Calculated properties

r2SCAN+rVV10 gives an Au(001) coating on La-terminated La2SiO5(010) (remark: this method failed a lab check: a work of adhesion's change between two substrates) a work of separation (WoS) of 0.79 J m-2, an effective work of adhesion min(W_sep, 2γ_metal) of 0.79 J m-2 and an angle of contact of 115 deg.
dielectric-dependent PBE0 gives the a-SiTiO4/3C-SiC insulator-semiconductor interface (remark: a learned potential made the glass; this method failed its lab check) a calculated electronic band gap of the insulating layer of 6.579 eV.
r2SCAN+rVV10 with HSE06 band edges gives BaMg2Sb2(10-11) deposited on PtS(110) an E_v(film) - E_v(substrate) of 0.29 eV and an E_c(film) - E_c(substrate) of -0.11 eV.
r2SCAN+rVV10 gives YB4(001) on top of CoSi(100) a work of interfacial separation of 3.02 J m-2, a shortest distance across the interface of 2.51 angstrom and a work function of the film minus that of the substrate of -1.19 eV.
r2SCAN+rVV10 predicts that a La(001) coating on Ti-terminated Ti2SnC(0001) (remark: this method failed its lab check) has a work of separation (WoS) of 2.43 J m-2, an effective work of adhesion min(W_sep, 2γ_metal) of 1.68 J m-2 and an angle of contact of 0 deg.
HSE06 with spin–orbit coupling gives a GaSb/In0.125Ga0.875As0.25Sb0.75 heterostructure (substrate: GaSb(001)) an E_c(second layer) - E_c(first layer) of -0.337 eV, an E_v(first layer) - E_v(second layer) of 0.047 eV, a calculated E_g(first layer) of 0.589 eV and a calculated E_g(second layer) of 0.299 eV.
Experiment gives W on Ta2O5 a Schottky barrier for electrons of 1.32 eV (assuming tunnelling mass 0.5 m0; PECVD film, thin WO2.9 layer at interface, Fowler-Nordheim tunnelling). r2SCAN+rVV10 with HSE06 band edges predicts that a W(110) coating on Ta2O5(110) has a Schottky barrier height for electrons of 1.06 eV.
r2SCAN meta-GGA gives HfGe2 on AlGaAs2(110) an interfacial energy σ of 0.74 J m-2.
HSE06 hybrid DFT predicts that InN(10-10) deposited on SrTiO3(100) (remark: this method missed its lab check) has an E_v(film) - E_v(substrate) of 0.63 eV and an E_c(film) - E_c(substrate) of -2.00 eV.
HSE06 with spin–orbit coupling gives an AlxGa1−xN (x = 0.5)/AlxGa1−xN (x = 0.25) heterostructure (substrate: Al0.5Ga0.5N(0001)) an E_c(second layer) - E_c(first layer) of -0.300 eV, a calculated E_g(first layer) of 4.297 eV and a calculated E_g(second layer) of 3.803 eV.
r2SCAN+rVV10 with HSE06 band edges predicts that a W(110) contact to 1L-SnS2 (remark: the sheet didn't stay whole; this method failed a lab check: a barrier's change between two contacts, against spectra) has a Schottky barrier height for electrons of 0.878 eV and a Schottky barrier height for holes of 1.586 eV.
r2SCAN+rVV10 predicts that HfO2(011) [Pbca] on top of 1L-WSe2 (remark: this method missed its lab check) has an out-of-plane ε_∞ of the film of 4.80.